First-principles data

At the DFT (PBEsol) level, magnesium ditantalate in No. 12 (remark: doubtful) shows a conduction-band effective mass of 1.47 m_0.
At the r2SCAN+D3(BJ) level, the (11-20) surface of Nb₃VGa₂C₂ in No. 156 (7.7 Å film) shows a vacuum work function of 3.59 eV.
At the SCAN level, a neutral Ru monovacancy (V_Ru) in Mg₃Ru₂Ga₃ in No. 189 (24-atom cell, from the pure elements) (remark: doubtful: it includes the strain energy of another functional's geometry) shows a formation energy of 0.85 eV.
At the DFT (PBEsol) level, V₉Te₂Se₆ in No. 1 shows a cell volume per atom of 16.9 A^3/atom.
According to DFT (PBEsol), a thin (110)-oriented layer of Fe₃PtNi₂ (about 7 Å thick (on the ordered crystal's own axes), with Ru for the outermost Fe) has a density of states within about 0.2 eV of the Fermi energy of 1.414 states/eV per atom, an electron spin polarization in an energy window around EF of 12.62 % and a largest local spin magnetic moment μ_spin of 2.698 μB.
According to DFT (r2SCAN), a sheet of WMo2Se4Te2 in Cm (2 layers) has a conduction-band effective mass of 0.52 m_0.
At the DFT (PBEsol) level, the (110) surface of Ag₂Al in No. 15 (8.2 Å film) (remark: doubtful: this method may have relaxed the cell to another structure than the given one) shows a specific surface energy of 1.25 J/m².
At the rev-vdW-DF2 level, HfPt2Se4S2 in P1 (remark: doubtful: the cells may differ in a second way, such as a distortion that only some of them made, so their differences needn't come from the stated change) shows a cell volume per atom of 21.7 A^3/atom.
At the WC level, the (110) surface of Pb4SnS5 in I4/m (6.6 Å film) shows a calculated minimum direct band gap of 0.895 eV.
At the hybrid DFT (HSE06) level, the (100) surface of MgZrRh in No. 129 (6.5 Å film) shows a density of states within about 0.2 eV of the Fermi energy of 0.477 states/eV per atom.
According to DFT (r2SCAN), the (010) surface of BiSO₃F in No. 11 (7.1 Å film) has a valence band maximum below the vacuum level of 6.44 eV.
At the DFT (PBEsol) level, a neutral O self-interstitial (Oᵢ) in Ta₂NbSbO₁₀ in No. 8 (28-atom cell) shows a calculated max. energy gap near EF of 2.274 eV and a calculated gap between the highest occupied and lowest unoccupied levels of 2.274 eV.
At the DFT (r2SCAN) level, La2MnIr3Si4 in P-4m2 shows a unit-cell parameter a of 4.207 Å and a lattice constant c of 10.09 Å.
According to rev-vdW-DF2, the (100) surface of Ag₂CuSbSe₄ in No. 121 (11.5 Å film) has a vacuum work function of 5.02 eV.
At the hybrid DFT (HSE06) level, Ni-site Co (Co_Ni) in MgTiNi₂Sb₂ in No. 122 (1 in 8) (remark: doubtful: it includes the strain energy of another functional's geometry) shows a substitution energy E_sub of 1.06 eV.
According to hybrid DFT (HSE06), the (001) surface of RhTaO₄ in No. 13 (5.1 Å film) has a calculated minimum direct band gap of 2.386 eV.
According to r2SCAN+D4, N-site Br (Br_N) in NaCl-type gallium mononitride (1 in 27) has a substitution energy E_sub of 5.50 eV.
At the MACE-MPA-0 (machine-learned potential) level, FePdPt₃ in No. 8 shows an E_form of -0.15 eV atom⁻¹.
At the DFT (PBEsol) level, Cs2RbI3Br6 in C2/m (remark: doubtful) shows a harmonic mean of the directional hole effective masses of 1.245 m_0.
According to r2SCAN+rVV10, the (001) surface of TaNiGe in No. 62 (7.1 Å film) has a vacuum work function of 4.41 eV.
At the DFT (r2SCAN) level, the (001) surface of silver nickel oxide in No. 15 (7.4 Å film) shows a largest local spin magnetic moment μ_spin of 0.912 μB.
At the MS-PBEl level, Ti-site W (W_Ti) in B11 TiAg in No. 129 (1 in 16) shows a density of states within about 0.4 eV of the Fermi energy of 0.641 states/eV per atom.
According to DFT (PBEsol), Ru substituting for Ir in Ir3In7 in Im-3m (1 in 12) (remark: doubtful: it includes the strain energy of another functional's geometry) has a substitution energy E_sub of 0.65 eV.
At the DFT (r2SCAN) level, HfZr₃NbN₅ in No. 44 shows a cell volume per atom of 11.7 A^3/atom.
At the DFT (r2SCAN) level, La₂Zn₆Ge₃ in No. 189 shows a density of states within about 0.4 eV of the Fermi energy of 0.150 states/eV per atom.
According to DFT-LDA, the (010) surface of KNaC2 in Pnma (5.4 Å film) has a calculated band-gap energy of 3.22 eV.
According to DFT (r2SCAN), BaPt₂CuAu₂ in No. 66 has an E_form of -0.44 eV atom⁻¹.
According to PET-OMat-S (machine-learned potential), a neutral Fe monovacancy (V_Fe) in WFeIr₂ in No. 123 (32-atom cell, from the pure elements) has a formation energy of 2.50 eV.
According to optPBE-vdW, a neutral K-on-Au antisite in K5AuBi2 in R-3m (32-atom cell, from the pure elements) (remark: doubtful: it includes the strain energy of another functional's geometry) has a formation energy of 1.55 eV.
At the MACE-MPA-0 (machine-learned potential) level, Ca₅Ag₄Zn in No. 123 shows a Hill-averaged shear modulus GH of 18.50 GPa, a Young's modulus (Voigt–Reuss–Hill average) of 46.41 GPa, a second-order elastic constant C11 of 52.14 GPa, a second-order elastic constant C12 of 20.90 GPa, a second-order elastic constant C13 of 21.38 GPa and a second-order elastic constant C33 of 51.78 GPa.
At the r2SCAN+SOC level, a neutral Xe interstitial defect (Xeᵢ) in Sr₄AuZn₃ in No. 25 (32-atom cell) shows a density of states within about 0.4 eV of the Fermi energy of 0.720 states/eV per atom.
According to DFT (PBEsol), a neutral Ga monovacancy (V_Ga) in Zr₄IrGa in No. 97 (24-atom cell, from the pure elements) has a formation energy of 2.68 eV.